Simulation summary

The reaction Mo(CO)6 → Mo(CO)5* + CO at a full inhibitor layer of benzotriazole (bound by benzotriazole + OH* → C6H4N3* + H2O; 3.6 per nm²) on OH-terminated amorphous Al2O3 (7.2 OH nm⁻²) (1.11 nm² cell) was studied in HSE06-D3(BJ)//r2SCAN+rVV10 (remark: not checked against measurements; from a constrained structure, not a true saddle; one patch of a glass that a learned potential made; the slab has a lower form), where its saddle-point energy relative to the isolated reactants equals 5.57 eV and its activation energy from the adsorbed state equals 6.22 eV.
The reaction [C11H19O2]* + Ru(tmm)(CO)3 → [C11H19O2]Ru(tmm)(CO)2* + CO (Ru(tmm)(CO)3 = tricarbonyl(trimethylenemethane)ruthenium) at a full inhibitor layer of 2,2,6,6-tetramethyl-3,5-heptanedione (enol) (bound by Hthd + OH* → C11H19O2* + H2O; 1.4 per nm²), less one molecule per cell, on OH-terminated amorphous SiO2 (4.1 OH nm⁻²) (1.45 nm² cell) was studied in ωB97M-V//r2SCAN+rVV10 (remark: not checked against measurements; from a constrained structure, not a true saddle; one patch of a glass that a learned potential made; the slab has a lower form), where its saddle-point energy relative to the isolated reactants equals 3.36 eV and its activation energy from the adsorbed state equals 4.24 eV.
The reaction Ru(EtCp)2 → C14H17Ru* + H* (by C-H scission; Ru(EtCp)2 = bis(ethylcyclopentadienyl)ruthenium) at a full inhibitor layer of ethanethiol (bound by EtSH → C2H5S* + ½ H2; 6.3 per nm²), less one molecule per cell, on bare Ru(0001) (1.57 nm² cell) was studied in rev-vdW-DF2//r2SCAN+rVV10 (remark: not checked against measurements; an unconfirmed saddle), where its saddle-point energy relative to the isolated reactants equals 0.76 eV, its activation energy from the adsorbed state equals 1.29 eV and its inhibitor-induced shift in transition-state energy (inhibited minus uninhibited surface, each at its best site) equals 2.59 eV.
Within optB88-vdW//r2SCAN+rVV10, the reaction HfCl4 → HfCl3* + Cl* at a full inhibitor layer of (dimethylamino)dimethyl(octyl)silane (bound by SiMe2(nOct)(NMe2) → SiC11H26N* + CH3*; 1.3 per nm²), less one molecule per cell, on bare W(110) slab (1.48 nm² cell) (remark: not checked against measurements) is found to have a saddle-point energy relative to the isolated reactants of -2.28 eV, an activation energy from the adsorbed state of -0.02 eV, an inhibitor-induced shift in transition-state energy (inhibited minus uninhibited surface, each at its best site) of 0.16 eV and an energy of the adsorbed products relative to the separated reactants of -2.51 eV.